DFT results

DFT-PBE run on VNbC2 (vanadium niobium carbide) [P-6m2], -1.5% (0001) biaxial strain finished: strain along the (0001) plane normal = 0.568 %
rev-vdW-DF2 run on Sc2Ge2Te5 [P-3m1], +1.6% (0001) biaxial strain finished: strain along the (0001) plane normal = -1.150 %
DFT-PBEsol run on Ru6Ge2Si [P-6], -1% biaxial strain in the (0001) plane finished: strain along the (0001) plane normal = 0.924 %
DFT-PBEsol run on 6H-Ba4Ta2O9 [P6_3/m], -1.2% (0001) biaxial strain finished: strain along the (0001) plane normal = 1.269 %
DFT-PBE run on AuCuSn2 intermetallic [P-6m2], +1.6% (0001) biaxial strain finished: strain along the (0001) plane normal = -1.081 %
PBE+D3(BJ) run on In3GaTe4 [P3m1], +1% biaxial strain in the (0001) plane finished: strain along the (0001) plane normal = -0.683 %
DFT-r2SCAN run on V3BiSb [R-3m], +0.5% biaxial strain in the (0001) plane finished: strain along the (0001) plane normal = -0.345 %
PBE+D3(BJ) run on ZrSnS3Te [P3m1], -0.5% (0001) biaxial strain finished: strain along the (0001) plane normal = 0.373 %
DFT-PBEsol run on MoCo9 [P-6m2], -1.6% biaxial strain in the (0001) plane finished: strain along the (0001) plane normal = 1.000 %
DFT-PBE run on Cd4SSeTe2 [R3m], +3% (0001) biaxial strain finished: strain along the (0001) plane normal = -2.281 %
DFT-PBE run on Co5Cu3 intermetallic [P-6m2], -1.2% (0001) biaxial strain finished: strain along the (0001) plane normal = 0.759 %
DFT-r2SCAN run on MoSn3S8 (molybdenum tin sulfide) [R-3m], +2.4% (0001) biaxial strain finished: strain along the (0001) plane normal = -1.010 %
DFT-PBEsol run on Al2PAs [R3m], -1.2% (0001) biaxial strain finished: strain along the (0001) plane normal = 0.674 %
DFT-PBE run on δ3-molybdenum mononitride, -3.6% (0001) biaxial strain finished: strain along the (0001) plane normal = 2.288 %
DFT-PBE run on InGaPAs [P3m1], +2% (0001) biaxial strain finished: strain along the (0001) plane normal = -0.839 %
DFT-PBEsol run on Sc2GaN3 [P-3m1], -1% biaxial strain in the (0001) plane finished: strain along the (0001) plane normal = 0.482 %